DFT results

According to PET-OMAD-S (machine-learned potential), La₃YSc₂Se₃S₃ (space group Cm, #8) (on the lattice of La3YLu2Se3S3) (remark: without LO-TO splitting) has a highest zone-center phonon of 279 cm⁻¹.
At the r2SCAN meta-GGA level, CdHg3Te4 (space group I-42m) (remark: without LO-TO splitting) shows a highest zone-center phonon of 146 cm⁻¹.
At the r2SCAN meta-GGA level, Sc₄Nb₄SnGe₃ (space group I4mm, #107) shows a formation energy of -0.7 eV per atom.
According to HSE12s, Eu₂CdBi₂ (space group Cmc2₁, #36) (remark: doubtful: it relaxed to a cell whose proportions differ from the given one's by over 8%) has a largest spin moment on one atom of 7.016 μB.
At the r²SCAN+SOC level, Mg2PtZn (space group P4/mmm) (remark: doubtful) shows a mean Fermi velocity of 10.44 10⁵ m/s.
At the HSE06 hybrid DFT level, CaLaZn (space group I4mm, #107) shows a formation energy of -0.2 eV per atom.
At the HSE06 hybrid DFT level, Cd₂ZnS₂Te (space group P3m1, #156) shows a volume of 27 Å³ per atom.
At the r2SCAN meta-GGA level, MgZn₃S₂Se₂ (space group P3m1, #156) (on the lattice of CdZn3S2Se2) shows a lowest optical phonon at the zone centre (negative if imaginary) of 46.44 cm⁻¹.